CaLaZn$_{3}$ in Cmcm, #63 | r2SCAN | elastic tensor component C$_{44}$: 28.6 GPa | elastic tensor component C$_{55}$: 16.0 GPa | elastic tensor component C$_{66}$: 12.0 GPa
Hf$_{3}$CAs in Cmcm, #63 | r2SCAN | elastic tensor component C$_{11}$: 332 GPa | elastic tensor component C$_{12}$: 106 GPa | elastic tensor component C$_{13}$: 100 GPa | elastic tensor component C$_{22}$: 234 GPa | elastic tensor component C$_{23}$: 124 GPa | elastic tensor component C$_{33}$: 326 GPa
Mg$_{5}$PdPt$_{4}$ in P4/mmm, #123 | r2SCAN | elastic tensor component C$_{11}$: 225 GPa | elastic tensor component C$_{12}$: 67.8 GPa | elastic tensor component C$_{13}$: 108 GPa | elastic tensor component C$_{33}$: 158 GPa | elastic tensor component C$_{44}$: 83.2 GPa | elastic tensor component C$_{66}$: 63.2 GPa
C$_{18}$H$_{18}$N$_{8}$NiO$_{2}$ in P-1, #2 | r²SCAN+rVV10 | elastic tensor component C$_{45}$: -4.4 GPa | elastic tensor component C$_{46}$: 1.9 GPa | elastic tensor component C$_{56}$: -0.5 GPa
C16H16N4O4 in P-1 | r²SCAN+rVV10 | elastic tensor component C$_{11}$: 79.4 GPa | elastic tensor component C$_{12}$: 41.7 GPa | elastic tensor component C$_{13}$: 35.5 GPa | elastic tensor component C$_{22}$: 42.7 GPa | elastic tensor component C$_{23}$: 32.0 GPa | elastic tensor component C$_{33}$: 46.6 GPa
yttrium borate (YBO$_{3}$) in P-1, #2 | r2SCAN | elastic tensor component C$_{11}$: 270 GPa | elastic tensor component C$_{12}$: 83.3 GPa | elastic tensor component C$_{13}$: 95.9 GPa | elastic tensor component C$_{22}$: 276 GPa | elastic tensor component C$_{23}$: 53.3 GPa | elastic tensor component C$_{33}$: 229 GPa
C15H14O3 in Pc | r²SCAN+rVV10 | elastic tensor component C$_{46}$: 0.5 GPa
LaB3O6 in C2/c | r2SCAN | elastic tensor component C$_{11}$: 181 GPa | elastic tensor component C$_{12}$: 84.7 GPa | elastic tensor component C$_{13}$: 108 GPa | elastic tensor component C$_{22}$: 246 GPa | elastic tensor component C$_{23}$: 110 GPa | elastic tensor component C$_{33}$: 205 GPa